Simulation summary

## Zn2Co2N in P4/mmm
RPA@PBEsol results
remark: doubtful: it includes the strain energy of another functional's geometry
excess enthalpy over a mechanical mixture of Pm-3m Co4N and Pm-3m Zn4N: -52.09 meV per atom

## ZnCo3N in Pm-3m
r2SCAN+rVV10 results
remark: doubtful: the cell and its end members may not have kept one structure
excess enthalpy over a mechanical mixture of Pm-3m Co4N and Pm-3m Zn4N: -218.0 meV per atom